Simulation summary

[RPBE//rev-vdW-DF2] RhCl(PF₃) on CN/Rh(111) at a precoverage of 2.0 CN/nm², 1.01 nm² cell (remark: the same calculation in rev-vdW-DF2 missed its lab check on clean surfaces): reaction energy of formation from solid rhodium and the gases HCl, HF, PH₃ and H₂ = -2.33 eV, change in adsorption energy relative to the clean surface (positive = weaker binding) = -0.49 eV
[optB88-vdW//rev-vdW-DF2] MoN adsorbed on Mo(110) (remark: the same calculation in rev-vdW-DF2 missed its lab check): formation energy E_f with respect to solid molybdenum and gaseous NH₃ and H₂ = 0.02 eV
[RPBE//rev-vdW-DF2] CHCHC adspecies on the Si termination of TaSi₂(101̄2) (remark: the same calculation in rev-vdW-DF2 missed its lab check; the surface itself rearranges): E_form using CH₄ gas and H₂ gas as references = 3.65 eV
[rev-vdW-DF2] SiI adsorbed on Si-terminated tetragonal MoSi2(112) precovered with 7.3 Si per nm², 1.24 nm² cell (remark: this method missed its lab check on clean surfaces; the surface itself rearranges; the layer rearranges into a lower form than its reference; an adsorbed state may be short-lived; the search may have missed a lower arrangement of the layer): ΔEf (vs. SiH₄(g), HI(g), H₂(g)) = -0.94 eV, change in adsorption energy relative to the clean surface (positive = weaker binding) = 0.29 eV
[HISS] interstitial O in amorphous In-Ga-Zn oxide (In:Ga:Zn = 10:1:1), at a site where it rests at charge 0 as a peroxide ion, with O bonded to In at 2.28 Å, In at 2.28 Å, and O bonded to Ga at 1.92 Å, In at 2.23 Å, In at 2.60 Å, Fermi level at the conduction band minimum, against ½O2 (remark: a learned potential made the glass; not checked against measurements, and a related check on crystals missed; a single hole may be bound too weakly; one site in one model; includes a lasting rearrangement of the glass): energy of formation for charge state -1 = 0.07 eV
[HSE06] chlorine interstitial defect in a-In-Ga-O, In/Ga = 2/1, at a site where it rests at charge -1 as a chloride ion, with Cl bonded to In at 2.54 Å, In at 2.66 Å, In at 2.68 Å, Fermi level at the conduction band minimum, against ½Cl2 (remark: a learned potential made the glass; not checked against measurements; one site in one model): energy of formation for charge state -1 = -0.35 eV
[rev-vdW-DF2] CHC(CF₃)O/Ru(0001) (remark: this method missed its lab check): ΔE_form (ref. CH₄(g), H₂O(g), HF(g), H₂(g)) = 4.22 eV
[DD-PBE0] peroxo species hosting self-trapped holes (charge state +2) in amorphous InGaZnO₄ from a 270 K/ps quench, on atoms within a few Å of an O site at the top of the valence band, originally bonded to Zn at 1.84 Å, Ga at 1.89 Å, Zn at 1.92 Å, Fermi level at the conduction band minimum, against the perfect film (remark: a learned potential made the glass; not checked against measurements, and a related check on crystals missed; one site in one model): energy of formation for charge state +2 = 4.17 eV
[r2SCAN+rVV10//rev-vdW-DF2] Nb(CH3O)2 adsorbed on Si-terminated NbSi2(10-12) (remark: the same calculation in rev-vdW-DF2 missed its lab check): reaction energy to form it from solid niobium and gaseous CH₄, H₂O and H₂ = -0.53 eV
[r2SCAN] interstitial N₂ molecule in a-InZnO with In:Zn = 1:5, at a site beside a void where it rests at charge 0 as an N2 molecule, with N bonded to Zn at 2.26 Å, and N bonded to Zn at 2.44 Å, Fermi level at the conduction band minimum, against N2 gas (remark: a learned potential made the glass; not checked against measurements; without dispersion; one site in one model; includes a lasting rearrangement of the glass): energy of formation for charge state 0 = 1.32 eV
[HSE06 (relaxed in HSE06)] nitrogen-on-oxygen substitutional defect in amorphous indium-gallium-zinc oxide (In:Ga:Zn molar ratio of 5:1:3), at an O site originally bonded to Zn at 1.99 Å, In at 2.05 Å, In at 2.09 Å, Fermi level at the conduction band minimum, against ½N2 and ½O2 (remark: a learned potential made the glass; not checked against measurements, and a related check on crystals missed; one site in one model): energy of formation for charge state +1 = 5.70 eV, energy of formation for charge state 0 = 4.55 eV, energy of formation for charge state -1 = 4.63 eV
[HISS] near-interface oxygen vacancy in a-Al₂O₃/a-InGa₃Zn₂O₈, 3.1 Å into the amorphous Al2O3 from interface 2, at a site bonded to 3 Al, Fermi level at the VBM of amorphous InGa3Zn2O8, against O2 molecules (remark: one site in one model; a lower structure may be missing; not checked against measurements): formation energy for a defect charge of +2 = -3.41 eV
[r2SCAN] O interstitial in amorphous In-Ga-Zn-O (In:Ga:Zn = 1:4:1), at a site where it rests at charge 0 as a peroxide ion, with O bonded to Ga at 1.91 Å, Zn at 1.94 Å, and O bonded to Ga at 1.86 Å, In at 2.26 Å, Fermi level at the conduction band minimum, against ½O2 (remark: a learned potential made the glass; not checked against measurements, and a related check on crystals missed; one site in one model; includes a lasting rearrangement of the glass): energy of formation for charge state 0 = 0.90 eV
[rev-vdW-DF2] CH₃CH(CH₃)NCH on the Ni/Si-terminated (111) surface of NiSi (remark: this method missed its lab check): ΔEf (vs. CH₄(g), NH₃(g), H₂(g)) = 2.38 eV
[r2SCAN+rVV10//rev-vdW-DF2] Rh(CH3C(O)CHC(CH2)O)(acac) adsorbed on Si-terminated MnP-type RhSi(011) (axes b < a < c), acac: acetylacetonate (remark: the same calculation in rev-vdW-DF2 missed its lab check): reaction energy to form it from solid rhodium and gaseous CH₄, H₂O and H₂ = 9.76 eV
[r2SCAN+rVV10//rev-vdW-DF2] CCHC adsorbed on Ir(211) (remark: the same calculation in rev-vdW-DF2 missed its lab check): E_form using CH₄ gas and H₂ gas as references = 3.42 eV